Calculations on Ru replacing Zr in baddeleyite (ZrO2) (charge -3, spin 1/2, about C1 symmetry, nucleus: Zr with 7 O at 2.12 to 2.30 Å and 1 Ru at 2.68 Å, 2.68 Å from the atom with the most spin) with PBEsol on HSE06 geometries (remark: hardly checked against measurements for such a metal; this charge is never the stable one; the isotropic part is numerically unsure by about 3 MHz; the isotropic part lacks core polarization) yield an isotropic ⁹¹Zr HFCC of 1.83 MHz.